According to r²SCAN+rVV10 with HSE06 band edges, P63/mmc MoTe2(0001) on P-3m1 SrZn2P2(0001) has a valence-band offset (MoTe2 minus SrZn2P2) of -0.45 eV and a conduction-band offset (MoTe2 minus SrZn2P2) of -0.69 eV. At the r²SCAN+rVV10 with HSE06 band edges level, Ia-3 La2O3(110) on Fm-3m ScN(100) shows a valence-band offset (La2O3 minus ScN) of -2.37 eV and a conduction-band offset (La2O3 minus ScN) of 1.62 eV. According to r²SCAN+rVV10, the cubic CdS(110)/tetragonal AlGaAs2(100) [zincblende (110)] heterojunction, fit 3 (remark: this method missed its lab check) has a valence-band offset (CdS minus AlGaAs2) of -1.09 eV and a conduction-band offset (CdS minus AlGaAs2) of -0.94 eV. At the r²SCAN+rVV10 with HSE06 band edges level, F-43m SiC(110) on Pmn21 Te2SO7(010) shows a valence-band offset (SiC minus Te2SO7) of 2.35 eV and a conduction-band offset (SiC minus Te2SO7) of -0.25 eV.